{"compound": "Rh2RuZr3", "space_group": "P4/mmm", "system": "V_{Zr}^0 center (next to 8 Rh), 24-atom cell", "method": "WC", "electronic DOS in a window of about ±0.4 eV centered on the Fermi energy [states/eV per atom]": 0.707}
{"compound": "Fr2NbSeBr5", "space_group": "I4mm", "system": "(100) surface, 11.3 Å film", "method": "HSE12", "E_vac − E_CBM [eV]": 4.20}
{"compound": "CuPt7", "space_group": "Fm-3m", "system": "Pb_{Pt} center (next to 2 Cu and 10 Pt), 14.3% Pb", "method": "r²SCAN+rVV10", "electronic DOS in a window of about ±0.4 eV centered on the Fermi energy [states/eV per atom]": 0.670}
{"compound": "Mg6VZnO8", "space_group": "P4/mmm", "method": "mBJ", "largest local magnetic moment (spin contribution) [μ_B]": 2.638}
{"compound": "Zn2SSe", "space_group": "Cm", "system": "Cl substituting for S (site 1 of 3), 1 in 9", "method": "rev-vdW-DF2", "remark": "doubtful: it includes the strain energy of another functional's geometry", "substitution energy E_sub [eV]": 1.24}
{"compound": "Mn2SrF6(10-11) surface", "space_group": "P-31m", "system": "14.0 Å film", "method": "HSE06", "surface energy γ [J m-2]": 0.41}
{"compound": "HfNbCN", "space_group": "P3m1", "method": "rev-vdW-DF2", "electronic DOS in a window of about ±0.4 eV centered on the Fermi energy [states/eV per atom]": 0.341}
{"compound": "SrGe2P2", "space_group": "R-3m", "system": "sheet, 1 layer", "method": "rVV10", "E_vac − E_CBM [eV]": 3.76}
{"compound": "NiPt4Co3", "space_group": "I4/mmm", "system": "Ni_{Co}^0 center (next to 4 Ni and 8 Pt), 32-atom cell", "method": "r²SCAN+rVV10", "electronic DOS in a window of about ±0.4 eV centered on the Fermi energy [states/eV per atom]": 0.841, "electron spin polarization in an energy window around EF [%]": -61.41, "total magnetization of the cell [μ_B]": 33.33, "largest local magnetic moment (spin contribution) [μ_B]": 2.199}
{"compound": "PbRaTeO6(11-20) surface", "space_group": "P312", "system": "5.5 Å film", "method": "HSE12s", "theoretical lowest direct band-gap energy E_dir [eV]": 3.647}
{"compound": "Bi2Ba4S", "space_group": "C2/m", "method": "PBEsol", "lowest zone-center optical phonon frequency (negative if imaginary) [1/cm]": 39.18}
{"compound": "GaS(100) surface", "space_group": "Pnnm", "system": "10.4 Å film", "method": "r2SCAN", "E_vac − E_CBM [eV]": 4.00}
{"compound": "Al4Pd3PtLa2", "space_group": "P-4m2", "system": "Ni_{Al} center (site 2 of 3), 1 in 16", "method": "r²SCAN+rVV10", "substitution energy E_sub [eV]": 1.41}
{"compound": "La2NBi(100) surface", "space_group": "P4/nmm", "system": "9.5 Å film", "method": "r²SCAN+SOC", "E_vac − E_CBM [eV]": 2.28}
{"compound": "D019 Co3Mo", "system": "Sn_{Co} center, 1 in 18", "method": "r2SCAN", "remark": "doubtful", "electronic DOS in a window of about ±0.4 eV centered on the Fermi energy [states/eV per atom]": 0.778, "electron spin polarization in an energy window around EF [%]": 8.66, "total magnetization of the cell [μ_B]": 9.342, "largest local magnetic moment (spin contribution) [μ_B]": 1.182}
{"compound": "Zr3W3N4", "space_group": "C2", "system": "(100) surface, 3.9 Å film", "method": "r²SCAN+SOC", "remark": "doubtful: it includes the strain energy of another functional's geometry", "surface energy γ [J m-2]": 2.15}